rubidium copper mercury fluoride (Rb4CuHg3F12) in I4/mmm by r2SCAN+U → magnetic moment on the copper atom 0.79 μB
tantalum vanadium fluoride (Ta2VF12) in P-1 by r2SCAN+U+rVV10 → magnetic moment on the vanadium atom 2.25 μB
sodium titanium bromide (Na6TiBr8) in R-3m by r2SCAN+U+rVV10 → magnetic moment on the titanium atom 1.66 μB
intermetallic YSc11 in P6/mmm by r²SCAN → magnetic moment on the yttrium atom 0.26 μB
Rb3PaPu2S6 in C2/m by r2SCAN+rVV10 → magnetic moment on the protactinium atom 1.02 μB, magnetic moment on the plutonium atom 4.99 μB
sodium thallium ruthenium oxide (Na3Tl3RuO8) in C2/m by r²SCAN → magnetic moment on the ruthenium atom 1.22 μB
Sc5CoAg2 in Pbam by r²SCAN → magnetic moment on the cobalt atom -1.09 μB
protactinium zirconium selenide (PaZrSe4) in C2/m by r2SCAN+rVV10 → magnetic moment on the protactinium atom 0.68 μB, magnetic moment on the zirconium atom 0.09 μB
calcium gallium arsenide (Ca5Ga2As) in I4/mcm by r²SCAN → magnetic moment on the arsenic atom 0.03 μB
K2YNpSe4 in P2/m by r2SCAN+rVV10 → magnetic moment on the neptunium atom 3.73 μB
LaCoZr2N4 in Cmcm by r²SCAN → magnetic moment on the zirconium atom 0.00 μB
iron nickel boride (FeNiB) in Ima2 by r²SCAN → magnetic moment on the iron atom 2.48 μB, magnetic moment on the nickel atom 0.44 μB, magnetic moment on the boron atom -0.10 μB
intermetallic Ni4PtAl in C2/m by r²SCAN → magnetic moment on the platinum atom 0.12 μB
thallium uranium plutonium telluride (Tl3U3PuTe8) in R-3m by r2SCAN+rVV10 → magnetic moment on the uranium atom 2.56 μB, magnetic moment on the plutonium atom 5.00 μB
C32H26CoF6N4O6 in P-1 by r2SCAN+rVV10 → magnetic moment on the cobalt atom 2.60 μB
intermetallic Ni3Rh4Ir2 in C2/m by r²SCAN → magnetic moment on the iridium atom 0.18 μB
strontium cerium chromium oxide (Sr2CeCrO6) in P2_1/c by r2SCAN+U → magnetic moment on the chromium atom 1.69 μB
calcium zirconium vanadium oxide (CaZrV2O7) in C2 by r2SCAN+U → magnetic moment on the vanadium atom 0.78 μB
titanium vanadium oxide (TiVO4) in Cm by r2SCAN+U → magnetic moment on the vanadium atom 0.76 μB
RbCaUCl6 in P-31c by r2SCAN+U → magnetic moment on the uranium atom 2.72 μB
calcium neptunium vanadium oxide (Ca2NpVO6) in P2_1/c by r2SCAN+U → magnetic moment on the neptunium atom 1.90 μB, magnetic moment on the vanadium atom 1.47 μB
CmSiS3 in P21/c by r²SCAN → Cm magnetic moment 6.74 μB
yttrium gold antimonide (Y6AuSb2) in P-62m by r2SCAN+rVV10 → magnetic moment on the gold atom 0.07 μB, magnetic moment on the antimony atom -0.03 μB
intermetallic V3CrFe2 in Cmmm by r²SCAN → magnetic moment on the chromium atom 1.82 μB
intermetallic Sc4ZrIn in Pmmm by r²SCAN → magnetic moment on the zirconium atom -0.25 μB, magnetic moment on the indium atom -0.03 μB
CeEuF6 in Amm2 by r²SCAN → magnetic moment on the cerium atom 0.66 μB, magnetic moment on the europium atom 6.19 μB
cesium manganese iron chloride (CsMnFeCl6) in P312 by r2SCAN+U+rVV10 → magnetic moment on the manganese atom 4.47 μB, magnetic moment on the iron atom -4.07 μB, magnetic moment on the chlorine atom -0.08 μB
intermetallic Fe4Pd5Pt in P4/mmm by r²SCAN → magnetic moment on the platinum atom 0.13 μB
yttrium bismuth antimonide (Y8BiSb5) in I-4 by r2SCAN+rVV10 → magnetic moment on the bismuth atom -0.03 μB
BaCu2MnCl8 in C2/m by r2SCAN+U+rVV10 → magnetic moment on the copper atom -0.56 μB, magnetic moment on the manganese atom 4.35 μB
cesium potassium plutonium bromide (CsKPuBr6) in P-31c by r2SCAN+rVV10 → magnetic moment on the plutonium atom 4.00 μB, magnetic moment on the bromine atom -0.03 μB
Ba2AgRhO6 in I4/m by r²SCAN → magnetic moment on the silver atom 0.18 μB, magnetic moment on the rhodium atom 1.23 μB